Calculated properties

When Mo(CO)2* dissociation into Mo(CO)* and CO* on Mo(110) is calculated with harmonic transition-state theory on rev-vdW-DF2 (remark: this method missed its lab check on barriers; an earlier saddle may be higher; the saddle is mainly another motion than the bond's breaking), the log10 k_f(200 °C) in s⁻¹ is 8.6, the log10 k_f(300 °C) in s⁻¹ is 9.3, the log10 k_f(400 °C) in s⁻¹ is 9.9 and the log10 of the reverse rate constant in s⁻¹ at 300 °C, per site at unit coverages is 12.7.